Relaxed structures from a DFT study of In on Hf's site next to Nb on Hf's site in HfO2 (P21/c)

They can include metastable forms and reference structures, such as a clean host or a free molecule. Learned potentials proposed many of the starting structures, and made any amorphous part.

A periodic cell (Hf46InNbO96, charge +1, net moment 1 μB), relaxed in HSE06:
144
Lattice="-4.2463 10.3485 -5.2284 4.2463 10.3485 5.2284 11.134 -5.1742 -5.2284" pbc="T T T"
Hf 7.745 7.587 -8.988
O 6.215 6.469 -8.003
O 6.629 3.871 -7.775
O 6.707 9.076 -7.708
O 3.41 6.872 -7.051
O 8.509 1.723 -7.037
O 8.58 6.878 -7.04
Hf 5.088 2.785 -6.763
Hf 5.127 7.94 -6.755
Hf -0.003 7.989 -6.751
Hf 7.326 0.215 -6.322
In 7.276 5.261 -6.301
Hf 2.208 5.386 -6.319
Hf 2.235 10.553 -6.308
Hf 7.351 10.562 -6.321
O 9.042 -0.876 -6.029
O 3.92 4.292 -6.024
O 9.116 4.336 -5.999
O 9.03 9.377 -6.011
O -1.198 9.48 -6.003
O 3.975 9.464 -6.019
O 10.905 -3.833 -5.362
O 5.783 11.651 -5.35
O 5.759 1.306 -5.35
O 10.896 1.34 -5.345
O 0.643 6.508 -5.345
O 5.768 6.521 -5.288
O 10.91 6.53 -5.335
O 0.657 11.672 -5.336
O 10.882 11.665 -5.342
O 6.193 3.787 -5.089
O 1.127 9.019 -5.112
O 6.296 8.943 -5.047
O 8.08 0.889 -4.438
O 2.956 6.054 -4.436
O 8.084 6.181 -4.357
O -2.179 11.238 -4.363
O 2.976 11.214 -4.427
O 8.098 11.219 -4.45
Hf 9.779 -0.203 -4.145
Hf 4.657 4.95 -4.146
Hf 9.827 4.953 -4.131
Hf -0.449 10.132 -4.13
Hf 4.688 10.112 -4.129
Hf 9.793 10.129 -4.145
Hf 9.792 15.305 -4.141
Hf 6.889 2.366 -3.695
Hf 12.033 2.366 -3.706
Hf 1.776 7.545 -3.702
Nb 6.924 7.504 -3.713
Hf 12.033 7.542 -3.698
Hf 1.796 12.712 -3.715
Hf 6.892 12.711 -3.707
Hf 12.016 12.727 -3.696
O 8.62 -1.703 -3.406
O 3.478 3.462 -3.398
O 8.593 3.504 -3.405
O -1.646 8.646 -3.401
O 3.489 8.643 -3.402
O 8.515 8.634 -3.409
O -1.634 13.828 -3.386
O 3.495 13.809 -3.42
O 8.581 13.817 -3.418
O 5.394 6.467 -2.776
O 5.332 1.257 -2.722
O 10.455 1.253 -2.731
O 0.209 6.437 -2.73
O 10.445 6.432 -2.727
O 0.192 11.622 -2.719
O 5.322 11.59 -2.728
O 10.448 11.581 -2.735
O 5.334 16.781 -2.729
O 5.818 -1.255 -2.496
O 0.672 3.921 -2.501
O 5.786 3.933 -2.489
O 10.931 3.913 -2.504
O 0.678 9.1 -2.497
O 5.826 9.067 -2.501
O 10.878 9.079 -2.518
O 0.718 14.29 -2.504
O 5.802 14.259 -2.502
O 7.611 6.909 -1.857
O 2.512 1.703 -1.799
O 7.652 1.708 -1.813
O 12.788 1.672 -1.828
O 2.542 6.868 -1.832
O 12.766 6.883 -1.824
O 7.639 12.034 -1.834
O 2.51 12.062 -1.818
O 2.53 17.248 -1.821
Hf -0.902 2.809 -1.542
Hf 4.228 2.795 -1.52
Hf 9.359 2.8 -1.528
Hf -0.907 7.988 -1.525
Hf 4.238 7.986 -1.527
Hf 9.353 7.971 -1.515
Hf 4.235 13.147 -1.525
Hf -0.764 13.207 -1.524
Hf 1.328 0.207 -1.083
Hf 1.335 5.401 -1.098
Hf 6.46 5.376 -1.083
Hf 11.586 5.387 -1.085
Hf 1.341 10.559 -1.081
Hf 6.458 10.553 -1.084
Hf 1.364 15.77 -1.082
O 3.038 4.285 -0.788
O 8.175 4.304 -0.801
O 13.295 4.288 -0.798
O 3.052 9.468 -0.795
O 8.17 9.456 -0.788
O 3.057 14.651 -0.8
O 4.894 6.499 -0.139
O 10.005 6.503 -0.12
O 4.888 11.675 -0.115
O 5.367 3.842 0.115
O 10.48 3.832 0.107
O 0.223 3.86 0.106
O 0.256 9.028 0.132
O 5.363 9.015 0.117
O 10.493 9.01 0.11
O 0.256 14.212 0.111
O 5.365 14.189 0.115
O 0.236 19.366 0.104
O 2.085 6.062 0.78
O 7.215 6.066 0.783
O 12.325 6.055 0.787
O 2.081 11.226 0.8
O 7.207 11.23 0.794
O 2.086 16.415 0.795
Hf 3.79 4.964 1.077
Hf 8.924 4.96 1.088
Hf 3.795 10.134 1.093
Hf 8.922 10.137 1.088
Hf 3.799 15.314 1.085
Hf 11.152 7.549 1.528
Hf 6.029 7.552 1.522
Hf 6.017 12.717 1.53
O 2.609 8.638 1.824
O 7.737 8.651 1.829
O 2.597 13.826 1.815
O 4.459 6.439 2.492
O 4.446 11.606 2.497
O 4.929 9.099 2.732
Hf 3.356 7.976 3.698

A periodic cell (Hf46InNbO96), relaxed in HSE06:
144
Lattice="-4.2463 10.3485 -5.2284 4.2463 10.3485 5.2284 11.134 -5.1742 -5.2284" pbc="T T T"
Hf 7.778 7.535 -8.921
O 6.15 6.474 -8.017
O 6.648 3.892 -7.778
O 6.675 9.111 -7.707
O 8.521 6.925 -7.062
O 8.522 1.707 -7.05
O 3.4 6.886 -7.041
Hf 5.111 2.806 -6.762
Hf 5.137 7.945 -6.755
Hf -0.014 7.977 -6.753
Hf 7.335 0.218 -6.318
In 7.352 5.333 -6.343
Hf 2.211 5.392 -6.314
Hf 2.235 10.555 -6.304
Hf 7.353 10.571 -6.317
O 9.042 -0.884 -6.018
O 3.924 4.302 -6.028
O 9.113 4.282 -5.959
O -1.198 9.462 -6.017
O 3.97 9.465 -6.011
O 9.063 9.483 -6.021
O 10.899 -3.849 -5.361
O 5.764 1.313 -5.351
O 10.901 1.334 -5.342
O 0.641 6.506 -5.342
O 5.776 6.531 -5.282
O 10.893 6.504 -5.334
O 0.657 11.677 -5.344
O 5.775 11.657 -5.342
O 10.884 11.672 -5.339
O 6.211 3.804 -5.101
O 1.124 9.016 -5.107
O 6.3 8.951 -5.046
O 8.088 0.896 -4.44
O 2.961 6.055 -4.433
O -2.163 11.231 -4.442
O 2.972 11.217 -4.422
O 8.085 11.226 -4.427
O 8.079 6.157 -4.314
Hf 4.678 4.956 -4.158
Hf 9.795 10.14 -4.15
Hf 9.794 -0.215 -4.134
Hf 9.833 4.942 -4.123
Hf -0.455 10.131 -4.138
Hf 4.686 10.116 -4.129
Hf 9.794 15.313 -4.145
Hf 6.897 2.373 -3.704
Hf 12.038 2.366 -3.704
Hf 1.775 7.541 -3.696
Nb 6.929 7.501 -3.718
Hf 12.026 7.548 -3.704
Hf 1.777 12.716 -3.7
Hf 6.895 12.719 -3.697
Hf 12.019 12.729 -3.701
O 8.601 -1.691 -3.399
O 3.487 3.466 -3.411
O 8.594 3.499 -3.387
O 3.487 8.643 -3.398
O 8.524 8.627 -3.424
O -1.647 8.651 -3.395
O -1.64 13.826 -3.416
O 3.488 13.815 -3.413
O 8.588 13.822 -3.415
O 5.393 6.469 -2.772
O 5.337 1.26 -2.73
O 10.454 1.271 -2.731
O 0.212 6.425 -2.728
O 10.445 6.44 -2.723
O 0.206 11.601 -2.729
O 5.326 11.594 -2.724
O 10.453 11.597 -2.734
O 5.33 16.779 -2.728
O 5.806 -1.253 -2.491
O 0.675 3.913 -2.495
O 5.792 3.937 -2.494
O 10.931 3.922 -2.501
O 0.679 9.088 -2.491
O 5.826 9.073 -2.501
O 10.878 9.088 -2.508
O 0.682 14.265 -2.503
O 5.8 14.264 -2.497
O 2.526 1.701 -1.825
O 7.65 1.708 -1.811
O 12.775 1.705 -1.817
O 2.539 6.867 -1.823
O 7.604 6.927 -1.843
O 12.765 6.886 -1.819
O 2.52 12.055 -1.818
O 7.642 12.054 -1.819
O 2.521 17.224 -1.825
Hf -0.896 2.805 -1.522
Hf 4.233 2.799 -1.529
Hf 9.359 2.799 -1.525
Hf -0.9 7.982 -1.517
Hf 4.237 7.988 -1.525
Hf 9.355 7.975 -1.516
Hf -0.914 13.139 -1.537
Hf 4.232 13.149 -1.524
Hf 1.335 0.216 -1.09
Hf 1.335 5.386 -1.086
Hf 6.46 5.382 -1.083
Hf 11.585 5.395 -1.084
Hf 1.331 10.565 -1.086
Hf 6.464 10.561 -1.088
Hf 1.33 15.733 -1.087
O 3.048 4.288 -0.794
O 8.175 4.309 -0.8
O 13.292 4.294 -0.803
O 3.052 9.471 -0.796
O 8.177 9.469 -0.797
O 3.044 14.639 -0.794
O 4.894 6.502 -0.134
O 9.997 6.508 -0.12
O 4.892 11.68 -0.116
O 0.226 3.848 0.122
O 5.373 3.845 0.113
O 10.478 3.836 0.112
O 0.273 9.022 0.138
O 5.365 9.018 0.114
O 10.49 9.013 0.115
O 0.235 14.193 0.122
O 5.361 14.194 0.117
O 0.236 19.363 0.096
O 2.087 6.056 0.792
O 7.212 6.064 0.783
O 12.312 6.053 0.79
O 2.082 11.235 0.796
O 7.207 11.226 0.794
O 2.08 16.408 0.79
Hf 3.797 4.954 1.087
Hf 8.92 4.96 1.09
Hf 3.795 10.137 1.088
Hf 8.923 10.139 1.089
Hf 3.788 15.311 1.088
Hf 6.023 7.548 1.527
Hf 11.15 7.552 1.535
Hf 6.022 12.722 1.526
O 2.614 8.642 1.822
O 7.736 8.642 1.82
O 2.596 13.826 1.826
O 4.45 6.433 2.496
O 4.448 11.607 2.494
O 4.93 9.093 2.723
Hf 3.358 7.982 3.7

A periodic cell (Hf46InNbO96, charge -1, net moment 1 μB), relaxed in HSE06:
144
Lattice="-4.2463 10.3485 -5.2284 4.2463 10.3485 5.2284 11.134 -5.1742 -5.2284" pbc="T T T"
Hf 7.777 7.536 -8.924
O 6.154 6.48 -8.026
O 6.666 3.894 -7.759
O 6.684 9.106 -7.73
O 8.581 1.671 -7.054
O 8.529 6.924 -7.073
O 3.391 6.883 -7.043
Hf 5.116 2.81 -6.753
Hf 5.136 7.949 -6.754
Hf -0.014 7.973 -6.757
Hf 7.353 0.214 -6.315
In 7.37 5.339 -6.306
Hf 2.214 5.39 -6.314
Hf 2.222 10.557 -6.31
Hf 7.342 10.564 -6.317
O 9.045 -0.906 -6.01
O 3.915 4.29 -6.025
O 9.176 4.26 -6.008
O -1.2 9.458 -6.016
O 3.933 9.461 -6.021
O 9.067 9.487 -6.025
O 10.906 -3.851 -5.366
O 5.766 1.307 -5.352
O 10.858 1.325 -5.343
O 0.638 6.505 -5.348
O 5.728 6.517 -5.31
O 10.908 6.509 -5.337
O 0.644 11.679 -5.342
O 5.771 11.677 -5.343
O 10.898 11.685 -5.34
O 6.206 3.792 -5.096
O 1.12 9.017 -5.112
O 6.261 9.02 -5.115
O 8.08 0.875 -4.432
O 2.948 6.044 -4.429
O 8.122 6.056 -4.368
O -2.165 11.219 -4.438
O 2.96 11.223 -4.428
O 8.092 11.235 -4.432
Hf 4.685 4.967 -4.151
Hf 9.799 -0.218 -4.137
Hf 9.811 4.956 -4.125
Hf -0.451 10.135 -4.139
Hf 4.678 10.123 -4.146
Hf 9.804 10.134 -4.139
Hf 9.806 15.314 -4.135
Hf 6.897 2.367 -3.701
Hf 12.022 2.373 -3.71
Hf 1.771 7.54 -3.696
Hf 6.911 7.527 -3.713
Hf 12.03 7.548 -3.701
Hf 1.772 12.72 -3.699
Hf 6.902 12.72 -3.701
Hf 12.031 12.726 -3.689
O 8.597 -1.694 -3.4
O 3.488 3.466 -3.408
O 8.614 3.457 -3.405
O -1.615 8.628 -3.388
O 3.487 8.639 -3.41
O 8.618 8.65 -3.405
O -1.636 13.824 -3.421
O 3.488 13.811 -3.415
O 8.6 13.825 -3.407
O 5.329 1.255 -2.729
O 10.455 1.262 -2.727
O 0.209 6.421 -2.74
O 5.332 6.429 -2.717
O 10.47 6.437 -2.718
O 0.208 11.597 -2.729
O 5.328 11.605 -2.732
O 10.476 11.602 -2.725
O 5.324 16.779 -2.731
O 5.799 -1.256 -2.497
O 0.678 3.917 -2.498
O 5.805 3.919 -2.491
O 10.934 3.918 -2.496
O 0.674 9.081 -2.502
O 5.804 9.095 -2.501
O 10.938 9.091 -2.495
O 0.679 14.265 -2.502
O 5.8 14.267 -2.5
O 2.523 1.703 -1.82
O 7.646 1.705 -1.808
O 12.774 1.71 -1.822
O 2.528 6.882 -1.822
O 7.638 6.897 -1.799
O 12.786 6.872 -1.824
O 2.519 12.054 -1.818
O 7.648 12.051 -1.822
O 2.517 17.227 -1.821
Hf -0.886 2.802 -1.526
Hf 4.229 2.812 -1.528
Hf 9.358 2.8 -1.528
Nb -0.892 7.998 -1.535
Hf 4.238 7.976 -1.532
Hf 9.36 7.978 -1.526
Hf -0.915 13.141 -1.533
Hf 4.23 13.148 -1.53
Hf 1.336 0.212 -1.091
Hf 1.312 5.413 -1.092
Hf 6.46 5.393 -1.087
Hf 11.591 5.393 -1.084
Hf 1.328 10.554 -1.082
Hf 6.461 10.563 -1.091
Hf 1.327 15.734 -1.087
O 3.039 4.303 -0.801
O 8.175 4.298 -0.797
O 13.302 4.293 -0.795
O 3.056 9.474 -0.801
O 8.173 9.469 -0.794
O 3.045 14.641 -0.801
O 4.89 6.509 -0.112
O 10.01 6.501 -0.115
O 4.893 11.679 -0.121
O 0.234 3.847 0.113
O 5.359 3.845 0.116
O 10.489 3.841 0.114
O 0.28 9.015 0.117
O 5.368 9.017 0.115
O 10.489 9.01 0.115
O 0.241 14.197 0.122
O 5.359 14.19 0.114
O 0.248 19.365 0.11
O 7.203 6.048 0.802
O 2.072 6.065 0.786
O 12.325 6.054 0.791
O 2.087 11.232 0.793
O 7.206 11.228 0.794
O 2.082 16.406 0.787
Hf 3.786 4.959 1.082
Hf 8.921 4.96 1.086
Hf 3.795 10.132 1.083
Hf 8.923 10.135 1.084
Hf 3.791 15.309 1.085
Hf 6.019 7.544 1.528
Hf 11.152 7.548 1.532
Hf 6.025 12.724 1.526
O 2.61 8.642 1.818
O 7.731 8.641 1.818
O 2.607 13.819 1.821
O 4.444 6.429 2.499
O 4.456 11.603 2.489
O 4.926 9.089 2.726
Hf 3.351 7.977 3.702

A periodic cell (Hf46InNbO96, charge +1, net moment 1 μB), relaxed in DD-r2SCAN (22% exact exchange):
144
Lattice="-4.2408 10.328 -5.2028 4.2408 10.328 5.2028 11.0645 -5.164 -5.2028" pbc="T T T"
Hf 7.68 7.572 -8.945
O 6.158 6.45 -7.953
O 6.578 3.865 -7.739
O 6.659 9.057 -7.674
O 8.43 1.741 -6.983
O 3.356 6.879 -6.997
O 8.502 6.882 -6.98
Hf 5.045 2.776 -6.728
Hf 5.08 7.922 -6.722
Hf -0.023 7.969 -6.717
Hf 7.269 0.211 -6.29
In 7.217 5.25 -6.268
Hf 2.176 5.372 -6.287
Hf 2.201 10.528 -6.278
Hf 7.292 10.536 -6.288
O 8.993 -0.854 -6.017
O 3.898 4.305 -6.012
O 9.065 4.351 -5.992
O 8.978 9.373 -5.993
O -1.198 9.48 -5.992
O 3.949 9.466 -6.008
O 10.826 -3.825 -5.329
O 5.708 1.306 -5.317
O 10.818 1.338 -5.313
O 0.616 6.497 -5.312
O 5.716 6.512 -5.257
O 10.833 6.521 -5.304
O 5.73 11.631 -5.317
O 10.804 11.644 -5.31
O 0.63 11.651 -5.305
O 6.153 3.78 -5.067
O 1.111 8.999 -5.091
O 6.254 8.925 -5.031
O 8.011 0.865 -4.397
O 2.912 6.02 -4.394
O 2.932 11.17 -4.387
O 8.029 11.177 -4.408
O 8.015 6.145 -4.321
O -2.197 11.195 -4.326
Hf 9.72 -0.201 -4.123
Hf 4.621 4.942 -4.124
Hf 9.763 4.947 -4.112
Hf -0.461 10.115 -4.11
Hf 4.651 10.096 -4.109
Hf 9.733 10.112 -4.123
Hf 9.734 15.277 -4.118
Hf 6.841 2.364 -3.676
Hf 11.959 2.364 -3.687
Hf 1.752 7.534 -3.683
Nb 6.872 7.493 -3.693
Hf 11.96 7.53 -3.679
Hf 1.772 12.689 -3.697
Hf 6.843 12.69 -3.687
Hf 11.943 12.705 -3.677
O 8.581 -1.721 -3.407
O 3.464 3.434 -3.4
O 8.553 3.476 -3.406
O -1.636 8.608 -3.402
O 3.475 8.604 -3.403
O 8.475 8.598 -3.406
O -1.625 13.78 -3.384
O 3.481 13.76 -3.421
O 8.542 13.769 -3.418
O 5.347 6.45 -2.753
O 10.387 1.247 -2.711
O 5.289 1.251 -2.703
O 0.19 6.422 -2.71
O 10.377 6.417 -2.709
O 0.173 11.596 -2.701
O 5.279 11.562 -2.707
O 10.381 11.556 -2.715
O 5.291 16.745 -2.709
O 5.787 -1.251 -2.489
O 0.666 3.915 -2.493
O 5.756 3.926 -2.481
O 10.874 3.906 -2.496
O 5.797 9.048 -2.495
O 0.672 9.084 -2.49
O 10.823 9.062 -2.509
O 5.771 14.232 -2.493
O 0.713 14.264 -2.497
O 2.478 1.72 -1.773
O 7.592 1.725 -1.785
O 12.705 1.686 -1.801
O 2.506 6.876 -1.803
O 7.554 6.912 -1.828
O 12.681 6.889 -1.795
O 7.579 12.032 -1.805
O 2.475 12.06 -1.789
O 2.495 17.235 -1.793
Hf -0.903 2.799 -1.533
Hf 4.202 2.785 -1.512
Hf 9.308 2.791 -1.519
Hf -0.908 7.971 -1.516
Hf 4.211 7.965 -1.518
Hf 9.303 7.951 -1.506
Hf 4.209 13.117 -1.516
Hf -0.76 13.181 -1.515
Hf 1.316 0.203 -1.077
Hf 1.32 5.387 -1.092
Hf 6.422 5.361 -1.077
Hf 11.523 5.371 -1.08
Hf 1.326 10.535 -1.076
Hf 6.42 10.528 -1.078
Hf 1.352 15.736 -1.076
O 3.033 4.296 -0.802
O 8.146 4.315 -0.814
O 13.24 4.298 -0.811
O 3.047 9.47 -0.809
O 8.14 9.456 -0.802
O 3.053 14.643 -0.814
O 4.86 6.487 -0.13
O 9.948 6.492 -0.112
O 4.855 11.654 -0.108
O 0.227 3.848 0.101
O 5.344 3.832 0.111
O 10.434 3.822 0.103
O 0.257 9.007 0.126
O 5.341 8.995 0.111
O 10.447 8.99 0.105
O 0.262 14.183 0.106
O 5.344 14.158 0.11
O 0.24 19.324 0.1
O 2.059 6.029 0.795
O 7.165 6.032 0.799
O 12.252 6.022 0.803
O 2.056 11.182 0.816
O 7.158 11.186 0.809
O 2.062 16.361 0.81
Hf 3.773 4.957 1.073
Hf 8.882 4.953 1.085
Hf 3.779 10.117 1.088
Hf 8.881 10.119 1.084
Hf 3.784 15.287 1.082
Hf 5.999 7.54 1.515
Hf 11.099 7.536 1.521
Hf 5.988 12.695 1.523
O 2.613 8.6 1.798
O 7.717 8.612 1.802
O 2.603 13.776 1.789
O 4.436 6.423 2.486
O 4.422 11.58 2.491
O 4.917 9.082 2.713
Hf 3.35 7.956 3.681

A periodic cell (Hf46InNbO96), relaxed in DD-r2SCAN (22% exact exchange):
144
Lattice="-4.2408 10.328 -5.2028 4.2408 10.328 5.2028 11.0645 -5.164 -5.2028" pbc="T T T"
Hf 7.712 7.523 -8.876
O 6.092 6.456 -7.967
O 6.599 3.887 -7.744
O 6.626 9.094 -7.677
O 8.445 1.724 -6.998
O 3.347 6.894 -6.988
O 8.443 6.931 -7.007
Hf 5.069 2.799 -6.729
Hf 5.091 7.928 -6.722
Hf -0.033 7.958 -6.72
Hf 7.278 0.215 -6.288
In 7.294 5.323 -6.311
Hf 2.18 5.378 -6.284
Hf 2.202 10.532 -6.275
Hf 7.295 10.547 -6.287
O 8.994 -0.861 -6.008
O 3.903 4.315 -6.018
O -1.196 9.464 -6.007
O 3.945 9.468 -6.001
O 9.015 9.485 -6.011
O 9.063 4.294 -5.95
O 10.823 -3.839 -5.328
O 5.714 1.315 -5.319
O 10.824 1.334 -5.311
O 0.615 6.496 -5.311
O 5.725 6.524 -5.252
O 10.818 6.494 -5.303
O 5.724 11.638 -5.311
O 0.63 11.656 -5.313
O 10.809 11.652 -5.309
O 6.175 3.799 -5.083
O 1.109 8.997 -5.088
O 6.259 8.936 -5.032
O 8.021 0.874 -4.401
O 2.919 6.023 -4.393
O -2.181 11.188 -4.402
O 2.928 11.176 -4.383
O 8.016 11.182 -4.387
O 8.011 6.121 -4.28
Hf 9.736 -0.21 -4.115
Hf 4.644 4.949 -4.138
Hf 9.77 4.937 -4.106
Hf -0.464 10.115 -4.118
Hf 4.65 10.102 -4.11
Hf 9.736 10.124 -4.13
Hf 9.736 15.285 -4.123
Hf 6.85 2.373 -3.687
Hf 11.965 2.365 -3.686
Hf 1.753 7.53 -3.678
Nb 6.879 7.491 -3.701
Hf 11.954 7.536 -3.686
Hf 1.754 12.695 -3.682
Hf 6.848 12.698 -3.679
Hf 11.948 12.708 -3.683
O 8.562 -1.707 -3.402
O 3.474 3.439 -3.414
O 8.556 3.472 -3.388
O -1.635 8.614 -3.398
O 3.475 8.605 -3.401
O 8.487 8.591 -3.426
O -1.627 13.776 -3.418
O 3.475 13.767 -3.415
O 8.55 13.774 -3.417
O 5.349 6.453 -2.75
O 5.296 1.255 -2.711
O 10.387 1.267 -2.713
O 0.195 6.41 -2.71
O 10.379 6.426 -2.706
O 0.19 11.577 -2.71
O 5.285 11.568 -2.705
O 10.387 11.572 -2.716
O 5.289 16.743 -2.71
O 5.776 -1.248 -2.485
O 0.67 3.907 -2.488
O 5.763 3.931 -2.488
O 10.876 3.916 -2.494
O 0.675 9.072 -2.485
O 5.799 9.055 -2.498
O 10.824 9.071 -2.502
O 0.677 14.239 -2.496
O 5.77 14.238 -2.49
O 2.493 1.719 -1.798
O 7.591 1.726 -1.784
O 12.691 1.723 -1.79
O 2.505 6.875 -1.795
O 7.549 6.93 -1.818
O 12.682 6.893 -1.792
O 2.488 12.051 -1.791
O 7.584 12.052 -1.792
O 2.488 17.21 -1.798
Hf -0.895 2.796 -1.515
Hf 4.209 2.791 -1.522
Hf 9.309 2.791 -1.517
Hf -0.9 7.964 -1.51
Hf 4.212 7.968 -1.518
Hf 9.307 7.956 -1.509
Hf -0.914 13.109 -1.529
Hf 4.208 13.12 -1.517
Hf 1.322 0.213 -1.085
Hf 1.322 5.372 -1.081
Hf 6.424 5.368 -1.079
Hf 11.523 5.38 -1.08
Hf 1.319 10.541 -1.081
Hf 6.427 10.537 -1.083
Hf 1.318 15.699 -1.082
O 3.045 4.301 -0.809
O 8.147 4.321 -0.814
O 13.24 4.307 -0.817
O 3.049 9.474 -0.811
O 8.149 9.47 -0.812
O 3.041 14.631 -0.809
O 4.862 6.491 -0.127
O 9.941 6.498 -0.114
O 4.861 11.659 -0.11
O 0.232 3.838 0.116
O 5.352 3.835 0.107
O 10.434 3.827 0.106
O 0.276 9.002 0.131
O 5.345 8.998 0.107
O 10.445 8.994 0.109
O 0.239 14.163 0.116
O 5.341 14.164 0.111
O 0.242 19.323 0.091
O 2.063 6.023 0.807
O 7.165 6.032 0.797
O 12.24 6.021 0.805
O 2.059 11.192 0.81
O 7.159 11.183 0.808
O 2.057 16.355 0.804
Hf 3.782 4.948 1.082
Hf 8.881 4.954 1.085
Hf 3.781 10.121 1.083
Hf 8.883 10.122 1.084
Hf 3.774 15.284 1.083
Hf 5.995 7.537 1.519
Hf 11.098 7.541 1.526
Hf 5.994 12.7 1.518
O 2.62 8.604 1.794
O 7.717 8.604 1.792
O 2.603 13.778 1.799
O 4.428 6.418 2.488
O 4.426 11.583 2.488
O 4.919 9.078 2.704
Hf 3.353 7.963 3.682

A periodic cell (Hf46InNbO96, charge -1, net moment 1 μB), relaxed in DD-r2SCAN (22% exact exchange):
144
Lattice="-4.2408 10.328 -5.2028 4.2408 10.328 5.2028 11.0645 -5.164 -5.2028" pbc="T T T"
Hf 7.712 7.524 -8.877
O 6.098 6.46 -7.974
O 6.617 3.887 -7.725
O 6.635 9.09 -7.696
O 8.505 1.682 -7.005
O 3.34 6.891 -6.989
O 8.45 6.931 -7.015
Hf 5.074 2.801 -6.719
Hf 5.092 7.932 -6.719
Hf -0.032 7.955 -6.722
Hf 7.295 0.209 -6.282
In 7.311 5.329 -6.276
Hf 2.184 5.377 -6.283
Hf 2.19 10.534 -6.279
Hf 7.286 10.54 -6.285
O 8.997 -0.885 -5.997
O 3.893 4.303 -6.013
O 9.125 4.281 -5.997
O -1.197 9.461 -6.005
O 3.91 9.463 -6.008
O 9.019 9.49 -6.013
O 10.83 -3.841 -5.332
O 5.716 1.309 -5.319
O 10.785 1.324 -5.31
O 0.614 6.495 -5.316
O 5.68 6.507 -5.28
O 10.832 6.5 -5.304
O 0.619 11.659 -5.31
O 5.72 11.657 -5.311
O 10.822 11.664 -5.308
O 6.171 3.786 -5.077
O 1.105 8.997 -5.091
O 6.22 9.001 -5.094
O 8.014 0.855 -4.392
O 2.908 6.013 -4.389
O -2.181 11.179 -4.398
O 2.917 11.181 -4.387
O 8.024 11.192 -4.391
O 8.05 6.023 -4.327
Hf 9.74 -0.214 -4.115
Hf 4.652 4.961 -4.13
Hf 9.75 4.951 -4.106
Hf -0.459 10.12 -4.118
Hf 4.644 10.108 -4.124
Hf 9.745 10.118 -4.118
Hf 9.748 15.286 -4.113
Hf 6.851 2.367 -3.683
Hf 11.95 2.372 -3.691
Hf 1.75 7.528 -3.678
Hf 6.863 7.516 -3.694
Hf 11.958 7.537 -3.682
Hf 1.75 12.699 -3.68
Hf 6.855 12.699 -3.682
Hf 11.958 12.705 -3.672
O 8.559 -1.711 -3.4
O 3.475 3.44 -3.409
O 8.577 3.43 -3.405
O -1.608 8.595 -3.391
O 3.474 8.602 -3.41
O 8.58 8.612 -3.406
O -1.624 13.775 -3.421
O 3.475 13.763 -3.416
O 8.562 13.777 -3.409
O 5.288 1.252 -2.709
O 10.39 1.258 -2.707
O 0.194 6.407 -2.721
O 5.29 6.414 -2.698
O 10.403 6.422 -2.699
O 0.191 11.574 -2.709
O 5.287 11.58 -2.712
O 10.408 11.577 -2.706
O 5.284 16.744 -2.712
O 5.77 -1.251 -2.489
O 0.674 3.912 -2.49
O 5.776 3.914 -2.484
O 10.879 3.913 -2.487
O 0.67 9.068 -2.495
O 5.774 9.08 -2.493
O 10.883 9.075 -2.487
O 0.675 14.239 -2.494
O 5.77 14.241 -2.492
O 2.491 1.721 -1.793
O 7.588 1.723 -1.78
O 12.691 1.728 -1.793
O 2.496 6.888 -1.794
O 7.58 6.906 -1.77
O 12.703 6.879 -1.796
O 7.59 12.049 -1.794
O 2.487 12.051 -1.791
O 2.485 17.215 -1.794
Hf -0.885 2.793 -1.516
Hf 4.205 2.803 -1.52
Hf 9.309 2.792 -1.519
Nb -0.893 7.982 -1.528
Hf 4.214 7.958 -1.523
Hf 9.31 7.959 -1.517
Hf -0.914 13.112 -1.523
Hf 4.207 13.119 -1.521
Hf 1.324 0.209 -1.085
Hf 1.302 5.398 -1.085
Hf 6.424 5.379 -1.082
Hf 11.53 5.379 -1.078
Hf 1.317 10.532 -1.076
Hf 6.425 10.539 -1.086
Hf 1.316 15.701 -1.082
O 3.035 4.314 -0.814
O 8.147 4.311 -0.811
O 13.249 4.305 -0.809
O 3.052 9.476 -0.814
O 8.146 9.473 -0.808
O 3.042 14.633 -0.815
O 4.859 6.498 -0.105
O 9.955 6.491 -0.108
O 4.862 11.659 -0.114
O 0.24 3.837 0.109
O 5.34 3.836 0.11
O 10.444 3.832 0.11
O 0.284 8.996 0.113
O 5.348 8.998 0.109
O 10.444 8.991 0.111
O 0.246 14.168 0.117
O 5.339 14.16 0.109
O 0.253 19.325 0.104
O 2.05 6.032 0.802
O 7.155 6.015 0.817
O 12.253 6.022 0.807
O 2.065 11.19 0.808
O 7.159 11.185 0.81
O 2.061 16.355 0.801
Hf 3.772 4.952 1.078
Hf 8.882 4.953 1.082
Hf 3.781 10.116 1.079
Hf 8.884 10.118 1.08
Hf 3.777 15.283 1.081
Hf 5.992 7.533 1.52
Hf 11.1 7.536 1.525
Hf 5.998 12.702 1.519
O 2.617 8.605 1.792
O 7.713 8.603 1.791
O 2.614 13.773 1.795
O 4.423 6.415 2.493
O 4.434 11.579 2.483
O 4.916 9.074 2.708
Hf 3.347 7.959 3.685
